DFT results

Within r2SCAN+rVV10, Cs2LaYSe4 in P-3m1, No. 164 is found to have a shortest Y–Se distance of 2.92 angstrom, a shortest La–Se distance of 3.01 angstrom and a shortest Cs–Se distance of 3.59 angstrom.

Ca4TiSn3Si4O20 in P-1, No. 2 was studied in r2SCAN shifted to the HSE06 gap, where its absorption threshold for vertical transitions at α = 1 μm⁻¹ equals 5.43 eV, its calculated absorption onset energy minus bandgap equals 0.28 eV, its absorption threshold for vertical transitions at α = 10 μm⁻¹ equals 5.59 eV, its direct contribution to the absorption coefficient at 589 nm equals 0.00 per μm and its ideal solar cell efficiency η (thickness L = 0.5 μm, direct absorption) equals 0.0 %.

Within DFT-r2SCAN, La3Ru2Pd in P4/mmm is found to have an unscreened plasma frequency of 3.90 eV, a root-mean-square Fermi velocity of 5.98 ×10⁵ m/s, a λ × ρ_0 of 20.3 ×10⁻¹⁶ Ω m², a smallest intraband plasma frequency of 2.10 eV, a maximum plasma frequency of 4.54 eV and a ρλ product along the best axis of 15.2 ×10⁻¹⁶ Ω m².

Ti5Ta2Nb2 in P-1, No. 2 was studied in DFT-r2SCAN, where its shortest Ta–Nb distance equals 2.75 angstrom and its distance between nearest titanium atoms equals 2.77 angstrom.

Ca3B2N4 in C2/m, No. 12 was studied in DFT-r2SCAN, where its effective mass of holes in the b direction equals 0.62 m₀, its m* of holes at 12° from the normal to (100) equals 1.2 m₀ and its hole eff. mass (12° from c) equals 4.0 m₀.

Within r2SCAN+rVV10, NH4H2PO2 in Cmme, No. 67 is found to have an electron effective mass of 0.86 m₀.

In3AlSb4 in I-42m was studied in GW (G0W0 from r2SCAN), where its calculated E_g^dir equals 0.82 eV, its spectral weight of the quasiparticle peak at the VBM equals 0.75, its quasiparticle renormalization factor Z at the CBM equals 0.77, its calculated fundamental gap including spin–orbit effects equals 0.60 eV and its calculated direct gap E_g,dir with spin-orbit coupling included equals 0.60 eV.

Cu2Au3Zn3 in P-62m, No. 189 was studied in DFT-r2SCAN, where its absorption cross section per particle volume (C_abs/V) for a small sphere immersed in water, 400 to 700 nm equals 22 μm²/μm³ and its absorption cross section per particle volume (C_abs/V) for a small sphere immersed in water, 700 to 1350 nm equals 3.2 μm²/μm³.

Ta5Ru4Rh in P4/mmm, No. 123 was studied in DFT-r2SCAN, where its Ta-5d N(E_F) per eV per Ta atom equals 0.79, its Ru-4d N(E_F) per eV per Ru atom equals 0.61 and its Rh-4d N(E_F) per eV per Rh atom equals 0.43.

Ca2Pd5Zn2Ga in P4/mbm, No. 127 was studied in DFT-r2SCAN, where its DOS at E_F equals 0.30 per eV per atom.

Within DFT-r2SCAN, Ca6InAl2 in Immm is found to have an average volume per atom of 32 A^3/atom.

Ti2N2F in I4/mmm, No. 139 was studied in DFT-r2SCAN, where its unscreened plasma frequency equals 4.33 eV, its root-mean-square Fermi velocity equals 4.43 ×10⁵ m/s, its λ × ρ_0 equals 12.5 ×10⁻¹⁶ Ω m², its smallest intraband plasma frequency equals 2.65 eV, its maximum plasma frequency equals 4.95 eV and its ρλ product along the best axis equals 10.4 ×10⁻¹⁶ Ω m².

RbNdW2O8 in C2/c, No. 15 was studied in r2SCAN shifted to the HSE06 gap, where its principal refractive index at 589 nm (axis inclined 59° to c) equals 2.06, its principal refractive index at 589 nm (19° from a) equals 2.10 and its refractive index along the b axis at 589 nm equals 2.10.

KCeGeS4 in P2_1, No. 4 was studied in r2SCAN+rVV10, where its average volume per atom equals 26 A^3/atom.

Within DFT-r2SCAN, Y4Zn2In5 in P2/m is found to have a stiffness matrix element C44 of 54.1 GPa, a stiffness matrix element C55 of 28.1 GPa, a stiffness matrix element C66 of 59.3 GPa, a stiffness matrix element C15 of -7.7 GPa, a stiffness matrix element C25 of -0.1 GPa and a stiffness matrix element C35 of 5.3 GPa.

Within DFT-r2SCAN, hcp La in P63/mmc is found to have a mean La Bader volume of 38.0 Å³.